Formula, Method, Remark, Result
Zn in place of one Si atom 2.7 Å below the Si-terminated hexagonal MoSi2(10-11) surface, RPBE on rescaled rev-vdW-DF2 geometries, the same calculation in rev-vdW-DF2 missed its lab check on pure metals, Zn_Si defect formation energy with chemical potentials from solid Zn and solid Si 0.93 eV; segregation energy E_seg with respect to the same type of site at a depth of 4.5 Å (negative if this site is favoured) -0.03 eV
Pd in place of one Ir atom 4.4 Å below the Ir(111) surface, r2SCAN+rVV10 on rescaled rev-vdW-DF2 geometries, the same calculation in rev-vdW-DF2 missed its lab check on pure metals, Pd_Ir defect formation energy with chemical potentials from solid Pd and solid Ir 0.43 eV